AM05 gives Cd4Se2STe in Pm (remark: doubtful) a direction-averaged hole mass mh (harmonic mean) of 0.167 m_e.
PBEsol gives FeNi₂ in Pmmm an electronic DOS in a window of about ±0.2 eV centered on the Fermi energy of 1.016 states/eV per atom, a spin polarisation near the Fermi level of -64.54 % and a largest atomic spin magnetic moment of 2.602 μ_B.